At the HISS level, a regular Si-Si bond with added 2 Cl near the interface of SiO2 on Si(001) (model 2) (1.9 Å into the Si from interface 1) (remark: one site in one model; its depth differs with its charge; not checked against measurements) shows a binding energy (positive if bound) relative to 2 free Cl atoms (charge 0 before and after) of 4.06 eV, a binding energy (positive if bound) relative to 2 free Cl atoms (Fermi level at the VBM of Si) of 4.06 eV, a binding energy (positive if bound) relative to 2 free Cl atoms (Fermi level at mid-gap of Si) of 4.06 eV and a binding energy (positive if bound) relative to 2 free Cl atoms (Fermi level at the CBM of Si) of 4.06 eV.
At the r2SCAN meta-GGA level, Ru (Fm-3m) (in tension along [110], other stresses relaxed) (remark: past the first instability in r2SCAN) shows a distance between the Ru-Ru neighbours that the load stretches most (at 5% tensile strain) of 2.810 Å, a distance between the Ru-Ru neighbours that the load stretches most (at 7.5% tensile strain) of 2.877 Å, a distance between the Ru-Ru neighbours that the load stretches most (at 10% tensile strain) of 2.944 Å, a distance between the Ru-Ru neighbours that the load stretches most (at 12.5% tensile strain) of 3.011 Å, a distance between the Ru-Ru neighbours that the load stretches most (at 15% tensile strain) of 3.078 Å and a distance between the Ru-Ru neighbours that the load stretches most (at 17.5% tensile strain) of 3.145 Å.
According to ωB97M-V//r2SCAN+rVV10, the reaction Sn* + 2 B(CH3)3(g) → [2 B in Sn's place, with 2 CH3 adsorbed]* + Sn(CH3)4(g) at a top Sn atom (originally bonded to 5 O) on SnO2 (rutile, P4₂/mnm, clean (110) surface) (periodic surface cell, 1.29 nm² in area) (remark: not checked against measurements; a state may be metastable; sensitive to the slab's thickness) has a reaction energy of the conversion of -3.76 eV.
At the transition-state theory with Eckart tunneling on ωB97M-V//ωB97X-D3(BJ) level, the gas-phase protolysis IrF6 + CH3SH → Ir(CH3S)F5 + HF (remark: this method missed its lab check on rates; one step's saddle wasn't found in DFT; needs a change of spin, so may be far slower; strong spin-orbit coupling is left out) shows a log10 of the rate constant in cm³ molecule⁻¹ s⁻¹ (100 °C, quartet path, high-pressure limit) of -13.2, a log10 of the rate constant in cm³ molecule⁻¹ s⁻¹ (200 °C, quartet path, high-pressure limit) of -13.1, a log10 of the rate constant in cm³ molecule⁻¹ s⁻¹ (300 °C, quartet path, high-pressure limit) of -12.9 and a log10 of the rate constant in cm³ molecule⁻¹ s⁻¹ (400 °C, quartet path, high-pressure limit) of -12.8.